wurtzite AlN (P63mc), Fe(Al), in its lowest form at each charge by HSE (remark: not checked against measurements) -> minimum principal component of the elastic dipole tensor, charge state +1, Fermi level at the valence band maximum (positive for expansion) 1.0 eV, median eigenvalue of P_ij for q = +1 and E_F = E_v (positive = lattice expansion) 1.0 eV, maximum principal elastic dipole, charge +1, E_F − E_VBM = 0 (positive for expansion) 3.1 eV
cubic diamond (C), (As(C)–V(C)) defect complex, in its lowest form at each charge by DD-r2SCAN -> minimum principal component of the elastic dipole tensor, charge state -1, Fermi level at the valence band maximum (positive for expansion) -20.7 eV, median eigenvalue of P_ij for q = -1 and E_F = E_v (positive = lattice expansion) 32.1 eV, maximum principal elastic dipole, charge -1, E_F − E_VBM = 0 (positive for expansion) 32.1 eV
zircon-type HfSiO4, Ti(Hf), in its lowest form at each charge by HSE (remark: not checked against measurements) -> algebraically smallest eigenvalue of P_ij, the elastic dipole tensor, in the 0 charge state (positive if the crystal expands) -10.3 eV, intermediate eigenvalue of the elastic dipole tensor in charge state 0 (positive for lattice expansion) -10.3 eV, highest principal component of the elastic dipole tensor, P_max (charge state 0, positive for expansion of the host) -9.0 eV
3C-SiC (F-43m), B on C's site next to B on Si's site, in its lowest form at each charge by HSE (remark: not checked against measurements) -> minimum principal component of the elastic dipole tensor, charge state -1, Fermi level at the valence band maximum (positive for expansion) -3.0 eV, median eigenvalue of P_ij for q = -1 and E_F = E_v (positive = lattice expansion) -0.9 eV, maximum principal elastic dipole, charge -1, E_F − E_VBM = 0 (positive for expansion) -0.9 eV
monoclinic ZrO2 (P21/c), Re(Zr), in its lowest form at each charge by r²SCAN (remark: the supercell may bias an open shell's anisotropy; not checked against measurements) -> minimum principal component of the elastic dipole tensor, charge state +2, Fermi level at the valence band maximum (positive for expansion) -12.9 eV, median eigenvalue of P_ij for q = +2 and E_F = E_v (positive = lattice expansion) -5.7 eV, maximum principal elastic dipole, charge +2, E_F − E_VBM = 0 (positive for expansion) -3.1 eV
zircon-type ZrSiO4, F(O), in its lowest form at each charge by r²SCAN (remark: not checked against measurements) -> minimum principal component of the elastic dipole tensor, charge state +1, Fermi level at the valence band maximum (positive for expansion) -1.1 eV, median eigenvalue of P_ij for q = +1 and E_F = E_v (positive = lattice expansion) 1.0 eV, maximum principal elastic dipole, charge +1, E_F − E_VBM = 0 (positive for expansion) 4.6 eV
wurtzite ZnO (P63mc), Cu on Zn's site next to interstitial H, in its lowest form at each charge by DD-r2SCAN (remark: not checked against measurements) -> minimum principal component of the elastic dipole tensor, charge state +1, Fermi level at the valence band maximum (positive for expansion) 3.8 eV, median eigenvalue of P_ij for q = +1 and E_F = E_v (positive = lattice expansion) 9.7 eV, maximum principal elastic dipole, charge +1, E_F − E_VBM = 0 (positive for expansion) 9.8 eV
InGaZnO4 (P2/m), (Hf(In)–F(i)) defect complex, with its cations ordered, in its lowest form at each charge by r²SCAN (remark: not checked against measurements) -> algebraically smallest eigenvalue of P_ij, the elastic dipole tensor, in the 0 charge state (positive if the crystal expands) -0.1 eV, intermediate eigenvalue of the elastic dipole tensor in charge state 0 (positive for lattice expansion) 4.7 eV, highest principal component of the elastic dipole tensor, P_max (charge state 0, positive for expansion of the host) 5.6 eV
HfZrO4 (Pc), Al on Hf's site next to F on O's site, an ordered alloy, in its lowest form at each charge by HSE (remark: not checked against measurements) -> algebraically smallest eigenvalue of P_ij, the elastic dipole tensor, in the 0 charge state (positive if the crystal expands) -6.9 eV, intermediate eigenvalue of the elastic dipole tensor in charge state 0 (positive for lattice expansion) -3.4 eV, highest principal component of the elastic dipole tensor, P_max (charge state 0, positive for expansion of the host) 2.9 eV
zinc-blende GaAs, Sn(i), in the lowest form on its migration path by r²SCAN (remark: a rival form or path lies close; this method missed its lab check) -> minimum principal component of the elastic dipole tensor, charge state +2, Fermi level at the valence band maximum (positive for expansion) 15.4 eV, median eigenvalue of P_ij for q = +2 and E_F = E_v (positive = lattice expansion) 15.7 eV, maximum principal elastic dipole, charge +2, E_F − E_VBM = 0 (positive for expansion) 15.7 eV
fcc Ir (Fm-3m), S on Ir's site by GGA-PBEsol (remark: this method missed its lab check) -> lowest eigenvalue of the elastic dipole tensor (positive for lattice expansion) 3.5 eV, P_2, elastic dipole tensor eigenvalue with P_1 ≤ P_2 ≤ P_3 (positive for expansion) 3.5 eV, maximum eigenvalue of the elastic dipole tensor P_ij (positive = expansive) 5.4 eV
alpha-Ge, (P(Ge)–P(Ge)) defect complex, in its lowest form at each charge by r²SCAN -> algebraically smallest eigenvalue of P_ij, the elastic dipole tensor, in the 0 charge state (positive if the crystal expands) -6.4 eV, intermediate eigenvalue of the elastic dipole tensor in charge state 0 (positive for lattice expansion) -6.4 eV, highest principal component of the elastic dipole tensor, P_max (charge state 0, positive for expansion of the host) 12.5 eV
theta-Al2O3, (V(O)–V(O)) defect complex, in its lowest form at each charge by DD-r2SCAN (remark: the supercell may bias an open shell's anisotropy; not checked against measurements) -> minimum principal component of the elastic dipole tensor, charge state -1, Fermi level at the valence band maximum (positive for expansion) -6.7 eV, median eigenvalue of P_ij for q = -1 and E_F = E_v (positive = lattice expansion) -1.5 eV, maximum principal elastic dipole, charge -1, E_F − E_VBM = 0 (positive for expansion) 2.4 eV
C-type Sc2O3, F(O), in its lowest form at each charge by HSE (remark: not checked against measurements) -> minimum principal component of the elastic dipole tensor, charge state -1, Fermi level at the valence band maximum (positive for expansion) 5.8 eV, median eigenvalue of P_ij for q = -1 and E_F = E_v (positive = lattice expansion) 8.6 eV, maximum principal elastic dipole, charge -1, E_F − E_VBM = 0 (positive for expansion) 10.3 eV
diamond cubic Si, (As(Si)–Si(i)) defect complex, in its lowest form at each charge by r²SCAN (remark: the pair may not be bound) -> minimum principal component of the elastic dipole tensor, charge state +3, Fermi level at the valence band maximum (positive for expansion) 8.6 eV, median eigenvalue of P_ij for q = +3 and E_F = E_v (positive = lattice expansion) 9.6 eV, maximum principal elastic dipole, charge +3, E_F − E_VBM = 0 (positive for expansion) 10.3 eV
A-La2O3, (N(O)–H(i)) defect complex, in its lowest form at each charge by r²SCAN (remark: not checked against measurements) -> algebraically smallest eigenvalue of P_ij, the elastic dipole tensor, in the 0 charge state (positive if the crystal expands) 3.6 eV, intermediate eigenvalue of the elastic dipole tensor in charge state 0 (positive for lattice expansion) 5.3 eV, highest principal component of the elastic dipole tensor, P_max (charge state 0, positive for expansion of the host) 5.3 eV
periclase (MgO), (Cl(O)–V(O)) defect complex, in the lowest form on its migration path by HSE (remark: a rival form or path lies close; not checked against measurements) -> minimum principal component of the elastic dipole tensor, charge state +3, Fermi level at the valence band maximum (positive for expansion) 22.5 eV, median eigenvalue of P_ij for q = +3 and E_F = E_v (positive = lattice expansion) 23.2 eV, maximum principal elastic dipole, charge +3, E_F − E_VBM = 0 (positive for expansion) 26.3 eV
β-Si3N4, Ta(Si), in its lowest form at each charge by DD-r2SCAN (remark: not checked against measurements) -> minimum principal component of the elastic dipole tensor, charge state +1, Fermi level at the valence band maximum (positive for expansion) 10.9 eV, median eigenvalue of P_ij for q = +1 and E_F = E_v (positive = lattice expansion) 16.7 eV, maximum principal elastic dipole, charge +1, E_F − E_VBM = 0 (positive for expansion) 19.0 eV
C-type Y2O3, Cl(O), in its lowest form at each charge by DD-r2SCAN (remark: the supercell may bias an open shell's anisotropy; not checked against measurements) -> algebraically smallest eigenvalue of P_ij, the elastic dipole tensor, in the 0 charge state (positive if the crystal expands) 8.3 eV, intermediate eigenvalue of the elastic dipole tensor in charge state 0 (positive for lattice expansion) 11.9 eV, highest principal component of the elastic dipole tensor, P_max (charge state 0, positive for expansion of the host) 20.3 eV
low quartz (SiO2), Be(Si), in its lowest form at each charge by HSE (remark: not checked against measurements) -> minimum principal component of the elastic dipole tensor, charge state -2, Fermi level at the valence band maximum (positive for expansion) -1.9 eV, median eigenvalue of P_ij for q = -2 and E_F = E_v (positive = lattice expansion) -0.2 eV, maximum principal elastic dipole, charge -2, E_F − E_VBM = 0 (positive for expansion) 0.8 eV
β-Ga2O3 (C2/m), H(i), in its lowest form at each charge by DD-r2SCAN (remark: not checked against measurements) -> minimum principal component of the elastic dipole tensor, charge state +1, Fermi level at the valence band maximum (positive for expansion) 2.1 eV, median eigenvalue of P_ij for q = +1 and E_F = E_v (positive = lattice expansion) 3.1 eV, maximum principal elastic dipole, charge +1, E_F − E_VBM = 0 (positive for expansion) 4.8 eV
quartz-type GeO2, (V(O)–H(i)) defect complex, in its lowest form at each charge by r²SCAN (remark: not checked against measurements) -> minimum principal component of the elastic dipole tensor, charge state +1, Fermi level at the valence band maximum (positive for expansion) -6.2 eV, median eigenvalue of P_ij for q = +1 and E_F = E_v (positive = lattice expansion) -2.4 eV, maximum principal elastic dipole, charge +1, E_F − E_VBM = 0 (positive for expansion) 1.7 eV
fcc Rh, (Ti(Rh)–V(Rh)) defect complex, in the lowest form on its migration path by r²SCAN (remark: a rival form or path lies close; the same calculation in PBEsol missed its lab check) -> lowest eigenvalue of the elastic dipole tensor (positive for lattice expansion) -7.7 eV, P_2, elastic dipole tensor eigenvalue with P_1 ≤ P_2 ≤ P_3 (positive for expansion) -6.1 eV, maximum eigenvalue of the elastic dipole tensor P_ij (positive = expansive) -6.1 eV
C16 CuAl2, Co(Al) by RPBE (remark: not checked against measurements) -> lowest eigenvalue of the elastic dipole tensor (positive for lattice expansion) -7.6 eV, P_2, elastic dipole tensor eigenvalue with P_1 ≤ P_2 ≤ P_3 (positive for expansion) -3.5 eV, maximum eigenvalue of the elastic dipole tensor P_ij (positive = expansive) -2.1 eV